HfGa₂ in Cmcm
functional: hybrid DFT (HSE06)
density of electronic states g(E) within roughly 0.2 eV on either side of the Fermi level: 0.402 states/eV per atom

Pt₃Si₂ in R-3m, fixed Co₃Si₂ cell
functional: DFT (r2SCAN)
density of electronic states g(E) within roughly 0.2 eV on either side of the Fermi level: 0.288 states/eV per atom

CaF2-type CoSi₂, (111)-plane biaxial strain: +2%, cell clamped out of plane
functional: r2SCAN+rVV10
density of electronic states g(E) within roughly 0.2 eV on either side of the Fermi level: 0.338 states/eV per atom
average v_F: 7.573 10⁵ m/s
orientationally averaged unscreened plasma frequency: 6.395 eV
ab-plane unscreened plasma frequency: 6.377 eV
c-axis unscreened plasma energy: 6.430 eV
direction-averaged resistivity scaling figure of merit (ρ_0λ): 9.525 10⁻¹⁶ Ω m²
experiment: unstrained CoSi2 (Fm-3m): plasma energy = 5.8 eV (optical)

Ti₃Pt₂Ga in P4/mmm
functional: DFT (r2SCAN)
density of electronic states g(E) within roughly 0.2 eV on either side of the Fermi level: 0.958 states/eV per atom
orientationally averaged unscreened plasma frequency: 4.689 eV
ab-plane unscreened plasma frequency: 4.556 eV
c-axis unscreened plasma energy: 4.944 eV
direction-averaged resistivity scaling figure of merit (ρ_0λ): 8.785 10⁻¹⁶ Ω m²
ab-plane ρ × λ: 8.315 10⁻¹⁶ Ω m²

ordered W₀.₈Mo₀.₂N in P-6m2
functional: vdW-DF-C09
density of electronic states g(E) within roughly 0.2 eV on either side of the Fermi level: 0.551 states/eV per atom

cubic ReO₃, under uniaxial strain of +1.5% in the [111] direction, other dimensions fixed
functional: hybrid DFT (HSE06)
density of electronic states g(E) within roughly 0.2 eV on either side of the Fermi level: 0.176 states/eV per atom
average v_F: 10.70 10⁵ m/s

Ag2Ni3Zn in P4/mmm
functional: HISS+SOC
remark: doubtful: it relaxed to a cell whose proportions differ from the given one's by over 8%
density of electronic states g(E) within roughly 0.2 eV on either side of the Fermi level: 0.241 states/eV per atom

Nb2WMo in P4mm
functional: WC
density of electronic states g(E) within roughly 0.2 eV on either side of the Fermi level: 0.600 states/eV per atom
average v_F: 7.280 10⁵ m/s

SrCaPtAl in R3m
functional: hybrid DFT (HSE06)
density of electronic states g(E) within roughly 0.2 eV on either side of the Fermi level: 0.596 states/eV per atom
average v_F: 5.531 10⁵ m/s

TaPd in P4/mmm
functional: WC
density of electronic states g(E) within roughly 0.2 eV on either side of the Fermi level: 0.759 states/eV per atom
average v_F: 5.319 10⁵ m/s
orientationally averaged unscreened plasma frequency: 6.451 eV
ab-plane unscreened plasma frequency: 6.470 eV
c-axis unscreened plasma energy: 6.412 eV
direction-averaged resistivity scaling figure of merit (ρ_0λ): 7.394 10⁻¹⁶ Ω m²

ZrTa₂MoSi₂ in Cm
functional: r2SCAN+SOC
density of electronic states g(E) within roughly 0.2 eV on either side of the Fermi level: 0.535 states/eV per atom

ScAlSn in I4/mmm
functional: r2SCAN+rVV10
density of electronic states g(E) within roughly 0.2 eV on either side of the Fermi level: 0.419 states/eV per atom

Zr2WV3 in R-3m
functional: hybrid DFT (HSE06)
density of electronic states g(E) within roughly 0.2 eV on either side of the Fermi level: 0.962 states/eV per atom

YZnNiSn2 in I-4m2
functional: DFT-LDA
density of electronic states g(E) within roughly 0.2 eV on either side of the Fermi level: 0.249 states/eV per atom

ScCoC₂ in Amm2
functional: OFR2
density of electronic states g(E) within roughly 0.2 eV on either side of the Fermi level: 0.395 states/eV per atom
average v_F: 2.697 10⁵ m/s

LaIr2B2N in I4/mmm, +0.8% uniaxial strain along [001]
functional: DFT (r2SCAN)
density of electronic states g(E) within roughly 0.2 eV on either side of the Fermi level: 0.174 states/eV per atom
strain energy E_s: 0.524 meV per atom
σ_uniaxial (tensile > 0): 1.926 GPa

YZrPb in P4/nmm
functional: optB88-vdW
density of electronic states g(E) within roughly 0.2 eV on either side of the Fermi level: 0.777 states/eV per atom

AgAu2Al in Cm, on the lattice of MgAu2Al
functional: HISS+SOC
density of electronic states g(E) within roughly 0.2 eV on either side of the Fermi level: 0.248 states/eV per atom
average v_F: 11.46 10⁵ m/s

LaCuAl3 in I4mm
functional: hybrid DFT (HSE06)
density of electronic states g(E) within roughly 0.2 eV on either side of the Fermi level: 0.223 states/eV per atom

ordered NbW₀.₅Mo₀.₅C₂ in Cm
functional: rev-vdW-DF2
density of electronic states g(E) within roughly 0.2 eV on either side of the Fermi level: 0.545 states/eV per atom

BaAgCuZn in R3m
functional: AM05
density of electronic states g(E) within roughly 0.2 eV on either side of the Fermi level: 0.520 states/eV per atom

MgSc₂C in R-3m
functional: optB86b-vdW
density of electronic states g(E) within roughly 0.2 eV on either side of the Fermi level: 0.778 states/eV per atom
average v_F: 2.544 10⁵ m/s

Nb₆VAl in Pm-3
functional: rev-vdW-DF2
density of electronic states g(E) within roughly 0.2 eV on either side of the Fermi level: 1.064 states/eV per atom

PbSiGe₂ in C2/m, +3% [010] uniaxial strain
functional: DFT-LDA
density of electronic states g(E) within roughly 0.2 eV on either side of the Fermi level: 0.048 states/eV per atom
strain energy E_s: 6.587 meV per atom
σ_uniaxial (tensile > 0): 2.808 GPa